Computed values

At the PBE+D3(BJ) level, Cl substituting for S (next to 3 Zr) in ZrWS2Se2 (P3m1) (12.5% Cl) (remark: doubtful) shows a density of states within about 0.4 eV of the Fermi energy of 0.294 states/eV per atom.

According to DFT-LDA, Mn replacing Pb (Mn_Pb) (6-fold site) in shandite-type Rh3Pb2Se2 (sublattice concentration 1/8) has a density of states within about 0.4 eV of the Fermi energy of 0.450 states/eV per atom, a spin polarisation near the Fermi level of 2.02 %, a total spin moment per cell of 4.964 Bohr magnetons and a largest on-site spin moment of 4.544 Bohr magnetons.

According to rev-vdW-DF2, NbWS2Se2 (P3m1) (remark: doubtful) has a density of states within about 0.4 eV of the Fermi energy of 0.388 states/eV per atom.

According to GGA-PBE, a neutral missing Ge atom (v_Ge) (3-fold site) in SnSi4C3Ge2 (P3m1) (30 atoms per supercell) has a density of states within about 0.4 eV of the Fermi energy of 0.160 states/eV per atom.

At the GGA-PBEsol level, a neutral missing Ta atom (v_Ta) (site 1 of 2) in Ta2WMoC4 (tantalum tungsten molybdenum carbide) (Amm2) (24 atoms per supercell) shows a density of states within about 0.4 eV of the Fermi energy of 0.426 states/eV per atom.

At the DFT-LDA level, a neutral Si vacancy (next to 5 Si, 2 Ta and 3 W) in TaW3Si8 (Pmmm) (24-atom cell) shows a density of states within about 0.4 eV of the Fermi energy of 0.358 states/eV per atom.

At the GGA-PBEsol level, a neutral missing Nb atom (v_Nb) in Ta3Nb2C5 (tantalum niobium carbide) (C2/m) (30 atoms per supercell) shows a density of states within about 0.4 eV of the Fermi energy of 0.274 states/eV per atom.

According to r2SCAN+rVV10, Br substituting for Se (site 2 of 4) in Nb2WMoSe8 (Pmm2) (1 in 16) has a density of states within about 0.4 eV of the Fermi energy of 0.281 states/eV per atom.

At the GFN1-xTB (tight binding) level, P replacing Se (P_Se) (4-fold site) in Ti3Se4 (titanium selenide) (P63/m) (sublattice concentration 1/16) (remark: doubtful: it relaxed to a cell whose proportions differ from the given one's by over 8%) shows a density of states within about 0.4 eV of the Fermi energy of 2.276 states/eV per atom.

According to optB88-vdW, neutral antisite Ni on the Al sublattice (Ni_Al) in intermetallic NiCuAl (P3m1) (27 atoms per supercell) (remark: doubtful: the average over energy may be far from the value at the Fermi level itself, and can even change the other way) has a density of states within about 0.4 eV of the Fermi energy of 0.603 states/eV per atom.

At the r2SCAN meta-GGA level, a neutral missing C atom (v_C) (site 1 of 3) in WMo4C5 (tungsten molybdenum carbide) (Amm2) (30 atoms per supercell) shows a density of states within about 0.4 eV of the Fermi energy of 0.256 states/eV per atom.

According to DFT-LDA, GeCSi10 (Cm) has a density of states within about 0.4 eV of the Fermi energy of 0.090 states/eV per atom and a mixing energy relative to GeSi5 and CSi5 in the C2/m structure of -2.054 meV/atom.

At the GFN1-xTB (tight binding) level, Ge2SiC (P3m1) shows a density of states within about 0.4 eV of the Fermi energy of 0.147 states/eV per atom.

At the GGA-PBEsol level, a neutral missing As atom (v_As) (site 2 of 2) in TiAs (titanium arsenide) (P63/mmc) (32 atoms per supercell) shows a density of states within about 0.4 eV of the Fermi energy of 0.584 states/eV per atom.

At the DFT-LDA level, intermetallic MgAg2 (Immm) shows a density of states within about 0.4 eV of the Fermi energy of 0.274 states/eV per atom.

According to r2SCAN meta-GGA, TiNbN2 (titanium niobium nitride) (I41/amd) has a density of states within about 0.4 eV of the Fermi energy of 0.462 states/eV per atom.